Calculated properties

crystal; case; functional; remark; result
parallel two-layer stack with HfS2 (AbC) below and PtS2 (BcA) above; stacking listed bottom to top, anions in uppercase, layers strained to a common in-plane lattice constant; rev-vdW-DF2; "not checked against measurements; sensitive to the choice of valence shells"; "energy relative to AbC AbC stacking 29.16 meV per unit cell; interlayer spacing between the facing atomic planes 3.026 Å"
parallel two-layer stack with HfS2 (AbC) below and SnS2 (BcA) above; stacking listed bottom to top, anions in uppercase, layers strained to a common in-plane lattice constant; r²SCAN+rVV10; not checked against measurements; "energy relative to AbC AbC stacking 11.06 meV per unit cell; interlayer spacing between the facing atomic planes 3.128 Å; electrostatic potential step (vacuum above minus below) -47.5 mV; interlayer shear mode of rigid layers 13.8 cm-1; interlayer breathing mode of rigid layers 31.3 cm-1; electron transfer from the lower layer to the upper 1.40 ×10¹² cm⁻²"
parallel bilayer of PtS2 midway between AbC AbC and AbC BcA stacking; site letters run upward through the stack, cations lowercase and anions uppercase; rev-vdW-DF2; "not checked against measurements; sensitive to the choice of valence shells"; "energy relative to AbC AbC stacking 53.67 meV per unit cell; interlayer spacing between the facing atomic planes 2.984 Å"
parallel bilayer of PtSe2 in AbC CaB stacking; site letters run upward through the stack, cations lowercase and anions uppercase; r²SCAN+rVV10; not checked against measurements; "energy relative to AbC AbC stacking 102.56 meV per unit cell; interlayer spacing between the facing atomic planes 3.796 Å"